Calculated properties

| crystal | space group | method | volume [Å³/atom] |
|---|---|---|---|
| LuCu2BS4 | I-42m | r2SCAN | 16.0 |